Calculated properties

Q: What does DFT-r2SCAN give for Ca2Rh3ZnGe4 [P-4m2, No. 115]?
A: The average Bader volume of Ca is 13.5 Å3, the average Bader volume of Rh is 21.7 Å3, the average Bader volume of Zn is 15.1 Å3 and the average Bader volume of Ge is 18.5 Å3.